Calculated properties

Calculations on H2InI3Br2 (space group P1) with RS-DDH yield a calculated E_gap of 4.36 eV.
Calculations on Cu2MoBr6 (space group R-3) (+2.4% biaxial strain in the (0001) plane) with r2SCAN+D3(BJ) yield a cell length a of 6.725 Å, a lattice constant c of 18.33 Å, a density of 4.874 g cm⁻³, a nearest-neighbor distance averaged over all atoms of 2.381 Å, a shortest center-to-vertex distance in the Mo coordination polyhedron of 2.576 Å and a distance from Mo to its farthest first-shell neighbor of 2.576 Å.
With GGA-PBEsol, we obtain for Hf2VN3 (space group Immm) a calculated E_gap of 0.00 eV.
Calculations on otavite (CdCO3) (space group R-3c) with LDA yield a calculated E_gap of 2.99 eV.
With GGA-PBEsol, we obtain for AgInCl4 (space group I-4) (at 1.5 GPa) a total (electronic + ionic) dielectric constant of 6.3.
With HSE, we obtain for LaAlSeS (space group Pm) an enthalpy of formation of -1.59 eV atom⁻¹.
With r2SCAN+SOC, we obtain for B2 RuAl (space group Pm-3m) (-3.6% uniaxial strain along [001]) a bulk resistivity × MFP, basal plane of 6.029 10⁻¹⁶ Ω m², a ρλ figure of merit for c-axis transport of 5.101 10⁻¹⁶ Ω m², an energy relative to the unstrained structure of 14.74 meV per atom and a tension-positive uniaxial stress of -10.04 GPa.
With HSE, we obtain for YAg5Sb (space group P4/mmm) (remark: doubtful: it relaxed to a cell whose proportions differ from the given one's by over 8%) a volume per atom of 22.3 Å^3/atom.
Calculations on CsLi2Sb (space group R-3m) with HSE yield a calculated E_gap of 1.13 eV.
With r²SCAN, we obtain for Nb2IrCo5 (space group Amm2) an enthalpy of formation of -0.12 eV atom⁻¹.
Calculations on AgAlSiTe2Se2 (space group C2) with GGA-PBEsol yield a total (electronic + ionic) dielectric constant of 11.2.
Calculations on Sc2HfN3 (space group I4/mmm) with GGA-PBEsol (remark: without LO-TO splitting) yield a highest Γ-point phonon frequency of 586 cm⁻¹.
With LDA, we obtain for CdHg2ZnTe4 (space group R3m) a calculated E_gap of 0.00 eV.
With LDA, we obtain for ScGe (space group P2_1/m) a volume per atom of 18.0 Å^3/atom.
Calculations on CsKGaInCl6 (space group R3) with PET-MAD-S 1.6 (machine-learned potential) yield an elastic constant C44 of 8.39 GPa, a Poisson's ratio (Voigt–Reuss–Hill average) of 0.354, a vL (polycrystal) of 2.850 km s⁻¹, a transverse elastic wave velocity in the polycrystal of 1.353 km s⁻¹ and an elastic Debye temperature θD of 146.1 K.
With LDA, we obtain for MgHfPtZn (space group F-43m) (remark: without LO-TO splitting) a highest Γ-point phonon frequency of 296 cm⁻¹.